Computed values

At the DFT (r2SCAN) level, cesium gadolinium zinc oxide (CsGdZnO3) (#63) shows an electron effective mass along the c axis of 0.37 mₑ, a m_e* along a of 0.39 mₑ and an effective electron mass in the b direction of 0.41 mₑ.
According to r2SCAN+U, Na4CrV3O8 (C2/m) has a μ_Cr of 2.43 Bohr magnetons.
At the DFT (r2SCAN) level, Y2ScHfAs4 (P2/m) shows a real part of the dielectric function at 633 nm of 10 and an ε″(633 nm) of 8.8.
At the DFT (r2SCAN) level, intermetallic SrY5Mg6 (#71) shows a nearest-neighbour Y–Mg distance of 3.28 Å and a nearest-neighbour Sr–Mg distance of 3.43 Å.
According to r2SCAN+U shifted to the HSE06 gap, BaCuFeLuO5 (#99) has an optical absorption edge at 1 μm⁻¹ (direct transitions only) of 3.42 eV, a calculated energy difference ΔE (absorption onset minus band gap) of 0.68 eV, an optical absorption edge at 10 μm⁻¹ (direct transitions only) of 3.42 eV, a 589 nm absorption coefficient due to k-conserving transitions of 0.00 per μm and an ideal solar cell efficiency for a 0.5 μm thick absorber with direct absorption only of 1.2 %.
According to DFT (r2SCAN), intermetallic Y3NiIn3Sn2 (#189) has an average volume of yttrium atoms by Bader partitioning of 17.5 Å3, an average volume of nickel atoms by Bader partitioning of 18.6 Å3, an average volume of indium atoms by Bader partitioning of 25.0 Å3 and an average volume of tin atoms by Bader partitioning of 34.2 Å3.
At the DFT (r2SCAN) level, C15 Fe2Yb shows a volume scaling exponent of the magnetic moment of 0.75 and a bulk modulus (K) of 71.3 GPa.
According to DFT (r2SCAN), thallium magnesium fluoride (TlMgF5) (#15) has an average Bader charge of Tl of 2.01 e, an average Bader charge of Mg of 1.80 e and an average Bader charge of F of -0.76 e.
According to r2SCAN+U, cadmium vanadium fluoride (CdVF6) (#2) has a mean V spin moment together with the spin it induces in its surroundings of 1 Bohr magnetons.
At the r2SCAN+U level, BaNiO8S2 (#12) shows an elastic modulus c44 of 35.2 GPa, an elastic modulus c55 of 27.1 GPa, an elastic modulus c66 of 32.8 GPa, an elastic modulus c15 of -15.5 GPa, an elastic modulus c25 of -4.8 GPa and an elastic modulus c35 of -7.5 GPa.
At the DFT (r2SCAN) level, Zr2RuSi2 (P4/mbm) shows an enthalpy of formation of -0.96 eV atom⁻¹.
At the r2SCAN+rVV10 level, sodium actinium uranium sulfide (NaAc2US6) (#146) shows an E above hull of 90 meV/atom, a cohesion energy of 5.35 eV atom⁻¹, a mass per unit volume of 5.58 g/cm^3 and a spin-orbit-corrected formation energy per atom of -2.034 eV atom⁻¹.